Calculated properties

Task: estimate the DFT (r2SCAN) result for single H atom adsorbed on the fcc Rh(111) surface in each periodic cell (100 Å² surface cell).
Answer: average Rh–H bond length between deposited atoms and the substrate 1.84 Å